{"compound": "CuAl₂ (copper dialuminide)", "space_group": "I4/mcm", "system": "random distribution of Cl on the Al sublattice, Al-site fraction 4%, overall site fraction 2.9/100", "method": "DFT (PBEsol)", "remark": "many defects may have changed form on relaxing", "root mean square deviation (RMSD) of atomic positions from the lattice sites [Å]": 0.24, "maximum principal strain relative to the perfect crystal at equal volume, in any cell, ±2 percentage points [%]": 0.5}
{"compound": "W (tungsten)", "space_group": "Im3̄m", "system": "random distribution of S on the W sublattice, defect-to-lattice-site ratio 12.0:100", "method": "DFT (PBEsol)", "remark": "not fully relaxed", "root mean square deviation (RMSD) of atomic positions from the lattice sites [Å]": 0.20, "maximum principal strain relative to the perfect crystal at equal volume, in any cell, ±2 percentage points [%]": 1.5}
{"compound": "CoSi₂ (cobalt disilicide)", "space_group": "Fm3̄m", "system": "vacancies created by randomly removing Si atoms, 18% of Si sites or 12.1 defects per 100 total sites, initial magnetic moments parallel", "method": "DFT (PBEsol)", "remark": "the lattice partly rebuilt itself on relaxing; a cell changed shape, which a film might not allow; not fully relaxed", "root mean square deviation (RMSD) of atomic positions from the lattice sites [Å]": 0.59, "maximum principal strain relative to the perfect crystal at equal volume, in any cell, ±2 percentage points [%]": 9.5}
{"compound": "Ir (iridium)", "space_group": "Fm3̄m", "system": "random distribution of Ta on the Ir sublattice, defect-to-lattice-site ratio 2.9:100", "method": "DFT (PBEsol)", "root mean square deviation (RMSD) of atomic positions from the lattice sites [Å]": 0.02, "maximum principal strain relative to the perfect crystal at equal volume, in any cell, ±2 percentage points [%]": 0.1}
{"compound": "Ru", "space_group": "P63/mmc", "system": "randomly placed Hf atoms on Ru sites, 12.0 per 100 lattice sites", "method": "DFT (PBEsol)", "root mean square deviation (RMSD) of atomic positions from the lattice sites [Å]": 0.10, "maximum principal strain relative to the perfect crystal at equal volume, in any cell, ±2 percentage points [%]": 0.7}
{"compound": "ZrSi₂ (zirconium disilicide)", "space_group": "Cmcm", "system": "random distribution of Si on the Zr sublattice, Zr-site fraction 18%, overall site fraction 5.9/100", "method": "DFT (PBEsol)", "remark": "many defects may have changed form on relaxing; not fully relaxed", "root mean square deviation (RMSD) of atomic positions from the lattice sites [Å]": 0.27, "maximum principal strain relative to the perfect crystal at equal volume, in any cell, ±2 percentage points [%]": 1.6}
{"compound": "ZrN (zirconium nitride)", "space_group": "Fm3̄m", "system": "random distribution of F on the N sublattice, N-site fraction 6%, overall site fraction 2.9/100", "method": "DFT (PBEsol)", "root mean square deviation (RMSD) of atomic positions from the lattice sites [Å]": 0.07, "maximum principal strain relative to the perfect crystal at equal volume, in any cell, ±2 percentage points [%]": 0.1}
{"compound": "Al", "space_group": "Fm-3m", "system": "randomly placed Nb atoms on Al sites, 2.9 per 100 lattice sites", "method": "DFT (PBEsol)", "root mean square deviation (RMSD) of atomic positions from the lattice sites [Å]": 0.04, "maximum principal strain relative to the perfect crystal at equal volume, in any cell, ±2 percentage points [%]": 0.5}